Crystal; Space group; Functional; Result; lab value
Mg2GeO4; Fd-3m; DFT-r2SCAN; "lattice parameter a 8.242 angstrom; ρ_calc 4.396 g/cm³; average nearest-neighbor distance 1.864 angstrom; average nearest-neighbor distance around Ge (CN = 4) 1.786 angstrom"; a = 8.255 Å (spinel), density 4.389 g/cm³ (spinel, single crystal, 298 K)
Zn6InSn; P-6m2; MACE-MPA-0 (machine-learned potential); average volume per atom 18.6 Å³/atom; -